First-principles data

compound, symmetry, method, atomic volume [Å^3/atom]
monoclinic WLi₃O₄, P2/c, r2SCAN meta-GGA, 9